At the PBEsol on HSE06 geometries level, the Cᵢ-Nᵢ associate in Si (charge 0, spin 1/2, about Cs symmetry, nucleus: Si with 4 Si at 2.32 to 2.36 Å, 3.36 Å from the atom with the most spin, mean of 2 alike) (remark: the isotropic part lacks core polarization) shows a Fermi-contact hyperfine coupling a for silicon-29 of -49.4 MHz and a ²⁹Si anisotropic hyperfine parameter b (with A∥ = a + 2b) of -3.66 MHz.